First-principles data

## LaGd3S6 (P21/m, no. 11)
r²SCAN results
distance between the nearest gadolinium and sulfur atoms: 2.69 Å
distance between the nearest lanthanum and sulfur atoms: 2.95 Å

## Ba3ScIr2O9 (P-3m1, no. 164)
r²SCAN results
distance between the nearest iridium and oxygen atoms: 1.97 Å
distance between the nearest scandium and oxygen atoms: 2.10 Å
distance between the nearest barium and oxygen atoms: 2.86 Å

## Ba2InGe (Amm2)
r²SCAN results
distance between the nearest indium and germanium atoms: 2.84 Å
distance between the nearest barium and germanium atoms: 3.54 Å
distance between the nearest barium and indium atoms: 3.58 Å

## C6H4Au2Cl6N2S2 (C2/c, no. 15)
r²SCAN+rVV10 results
distance between the nearest carbon and hydrogen atoms: 1.08 Å
distance between the nearest carbon and nitrogen atoms: 1.31 Å
closest C–C contact distance: 1.36 Å
distance between the nearest carbon and sulfur atoms: 1.69 Å
distance between the nearest gold and nitrogen atoms: 2.03 Å
distance between the nearest gold and chlorine atoms: 2.27 Å

## BaCoNb2O8 (P-1, no. 2)
r²SCAN+U results
distance between the nearest niobium and oxygen atoms: 1.77 Å
distance between the nearest cobalt and oxygen atoms: 1.83 Å
distance between the nearest barium and oxygen atoms: 2.68 Å

## Pd5Ga2Sn (I4/mcm, no. 140)
r²SCAN results
distance between the nearest palladium and gallium atoms: 2.53 Å
distance between the nearest palladium and tin atoms: 2.71 Å

## C11H16N4O2S (P-1, no. 2)
r²SCAN+rVV10 results
distance between the nearest carbon and sulfur atoms: 1.73 Å

## BaLaAu4 (P6/mmm)
r²SCAN results
closest Au–Au contact distance: 2.77 Å
distance between the nearest lanthanum and gold atoms: 3.26 Å
distance between the nearest barium and gold atoms: 3.59 Å

## LaCoAl11 (C2/m, no. 12)
r²SCAN results
distance between the nearest cobalt and aluminum atoms: 2.54 Å
closest Al–Al contact distance: 2.57 Å
distance between the nearest lanthanum and aluminum atoms: 3.28 Å

## AuBi2 (P-3m1, no. 164)
r²SCAN+rVV10 results
distance between the nearest gold and bismuth atoms: 2.86 Å

## Yb5Pt2 (C2/c, no. 15)
r²SCAN results
distance between the nearest ytterbium and platinum atoms: 2.83 Å

## Na2LaHoTe4 (P2/m, no. 10)
r²SCAN+rVV10 results
distance between the nearest holmium and tellurium atoms: 3.08 Å
distance between the nearest sodium and tellurium atoms: 3.18 Å
distance between the nearest lanthanum and tellurium atoms: 3.20 Å

## FeAlSi (I4mm, no. 107)
r²SCAN results
distance between the nearest iron and silicon atoms: 2.43 Å
distance between the nearest aluminum and silicon atoms: 2.45 Å

## Y2Ir4GaGe3 (P-4m2, no. 115)
r²SCAN results
distance between the nearest iridium and germanium atoms: 2.40 Å
distance between the nearest iridium and gallium atoms: 2.49 Å
distance between the nearest yttrium and iridium atoms: 3.17 Å

## Rb2NiIO6 (C2/m)
r²SCAN results
distance between the nearest iodine and oxygen atoms: 1.86 Å
distance between the nearest nickel and oxygen atoms: 1.90 Å
distance between the nearest rubidium and oxygen atoms: 3.04 Å

## Cs3MnH6 (Fm-3m)
r²SCAN results
distance between the nearest manganese and hydrogen atoms: 1.76 Å
distance between the nearest cesium and hydrogen atoms: 2.89 Å

## Pt8Zn2Ge (C2/m)
r²SCAN results
distance between the nearest platinum and germanium atoms: 2.50 Å
distance between the nearest platinum and zinc atoms: 2.53 Å

## C6H8Cl8N4Pt (Pnnm, no. 58)
r²SCAN+rVV10 results
distance between the nearest nitrogen and hydrogen atoms: 1.02 Å
distance between the nearest carbon and hydrogen atoms: 1.07 Å
distance between the nearest carbon and nitrogen atoms: 1.33 Å
distance between the nearest carbon and chlorine atoms: 1.67 Å
distance between the nearest hydrogen and chlorine atoms: 2.18 Å
distance between the nearest platinum and chlorine atoms: 2.33 Å

## SrRuO3 (Cmcm)
r²SCAN results
distance between the nearest ruthenium and oxygen atoms: 1.95 Å
distance between the nearest strontium and oxygen atoms: 2.54 Å

## Y3Pd2Zn (P4/mmm, no. 123)
r²SCAN results
distance between the nearest yttrium and palladium atoms: 3.03 Å
distance between the nearest yttrium and zinc atoms: 3.07 Å

## TlAgF2 (Amm2, no. 38)
r²SCAN results
distance between the nearest silver and fluorine atoms: 2.31 Å
distance between the nearest thallium and fluorine atoms: 2.35 Å

## Sr2Cu5F14 (C2/c, no. 15)
r²SCAN+U results
distance between the nearest copper and fluorine atoms: 1.87 Å
distance between the nearest strontium and fluorine atoms: 2.50 Å

## SnTa4Se8 (P63/mmc, no. 194)
r²SCAN results
distance between the nearest tantalum and selenium atoms: 2.57 Å
distance between the nearest tin and selenium atoms: 2.96 Å

## CaB2C (P42/mbc, no. 135)
r²SCAN results
distance between the nearest boron and carbon atoms: 1.57 Å
distance between the nearest calcium and carbon atoms: 2.64 Å

## Cs2NaGdSb2 (Ibam, no. 72)
r²SCAN+rVV10 results
distance between the nearest gadolinium and antimony atoms: 3.05 Å
distance between the nearest sodium and antimony atoms: 3.25 Å
distance between the nearest cesium and antimony atoms: 3.91 Å

## FeNi3Ir2 (P-1, no. 2)
r²SCAN results
distance between the nearest iron and nickel atoms: 2.53 Å
closest Ni–Ni contact distance: 2.53 Å
distance between the nearest nickel and iridium atoms: 2.54 Å

## Ba2IrPtAl4 (Amm2)
r²SCAN results
distance between the nearest iridium and aluminum atoms: 2.53 Å
distance between the nearest platinum and aluminum atoms: 2.56 Å
distance between the nearest barium and iridium atoms: 3.21 Å
distance between the nearest barium and platinum atoms: 3.26 Å

## PbBi2Se2S2 (R-3m)
r²SCAN+rVV10 results
distance between the nearest bismuth and selenium atoms: 2.84 Å
distance between the nearest lead and sulfur atoms: 2.95 Å

## MgAl3SiO6(BO3) (Pnma, no. 62)
r²SCAN results
distance between the nearest boron and oxygen atoms: 1.34 Å
distance between the nearest silicon and oxygen atoms: 1.62 Å
distance between the nearest aluminum and oxygen atoms: 1.80 Å
distance between the nearest magnesium and oxygen atoms: 1.95 Å

## Na4Ac3ScS8 (R-3m)
r²SCAN+rVV10 results
distance between the nearest scandium and sulfur atoms: 2.70 Å
distance between the nearest sodium and sulfur atoms: 2.92 Å
distance between the nearest actinium and sulfur atoms: 2.94 Å

## Zr3Cu4Sn2 (P-62m, no. 189)
r²SCAN results
closest Cu–Cu contact distance: 2.56 Å
distance between the nearest zirconium and copper atoms: 2.60 Å
distance between the nearest copper and tin atoms: 2.63 Å

## PbPaF6 (Fm-3m, no. 225)
r²SCAN results
distance between the nearest protactinium and fluorine atoms: 2.20 Å
distance between the nearest lead and fluorine atoms: 2.46 Å